{"formula": "Li3CrF6", "sg": "R3", "xc": "r2SCAN+U", "computed least direct gap [eV]": 4.24}
{"formula": "TeSeO4", "sg": "P4_2/m", "lab value": "TeSeO4 (Cc): density = 4.927 g/cm³ (X-ray diffraction)", "xc": "HSE06+D3", "computed least direct gap [eV]": 4.90, "density [g/cm³]": 5.02, "energy above competing phases [meV/atom]": 34}
{"formula": "BeHfO3", "sg": "R-3c", "xc": "HSE06", "computed least direct gap [eV]": 6.78}
{"formula": "La2Ti4O11", "sg": "P6_3/m", "xc": "HSE06", "computed least direct gap [eV]": 3.58, "computed band gap with spin-orbit coupling [eV]": 3.42}